Task: estimate the PBE result for Ti2Pt2SiGe (space group P-4m2) (-1.6% biaxial strain in the (001) plane).
Answer: hole mass (harmonic mean over directions) 0.691 m_e, energy relative to the unstrained cell 5.378 meV/atom and mean in-plane stress, positive in tension -3.020 GPa

Q: What does SevenNet-l3i5 (machine-learned potential) give for MnHgSi (space group F-43m) (remark: not the ground state)?
A: The elastic constant C11 is 112.4 GPa, the elastic constant C12 is 129.2 GPa and the elastic constant C44 is 7.28 GPa.

Q: What does PW91 give for ZrHfN2 (space group P4/mmm) (P4/mmm order with 22% unlike pairs)?
A: The density of states within about 0.4 eV of the Fermi level is 0.306 states/eV per atom.

Task: estimate the r2SCAN result for NbTaAs2 (space group Imm2) (+1% biaxial strain in the (001) plane, other dimensions held) (remark: without LO-TO splitting).
Answer: top optical phonon 257 cm⁻¹

Task: estimate the PBEsol result for MoLa2O6 (space group I-42m).
Answer: energy of formation -2.96 eV per atom

Task: estimate the rev-vdW-DF2 result for Bi2Te (space group P4/nmm).
Answer: energy of formation 0.08 eV per atom

Q: What does r2SCAN+rVV10 give for Sn2GeSi (space group P-4m2)?
A: The shear modulus (Hill average) is 39.15 GPa, the Young's modulus (Hill average) is 97.13 GPa, the elastic constant C11 is 121.0 GPa, the elastic constant C12 is 22.50 GPa and the elastic constant C13 is 43.74 GPa.

Q: What does PBE give for Nb2Ti5C3N4 (space group R3m) (at 8 GPa)?
A: The change in volume is -2.737 %.

Q: What does PET-MAD-S 1.6 (machine-learned potential) give for TiPtSi2 (space group Pmn21) (-1% biaxial strain in the (100) plane)?
A: The volume is 14.2 Å³ per atom.

Q: What does PBEsol+U give for CoO (space group I-4m2) (+1.2% shear strain between [110] and [001])?
A: The net moment is 0.00 μB per atom.

When unstrained Fe4N (Pm-3m) is measured, the saturation moment per atom is 1.78 μB.
Q: What does LDA (VWN) give for Fe4N (space group Pm-3m) (-0.5% uniaxial strain along [001])?
A: The net moment is 1.44 μB per atom.

Task: estimate the PBE result for Sn2NiCu5 (space group Amm2) (at 5 GPa).
Answer: calculated band gap 0.00 eV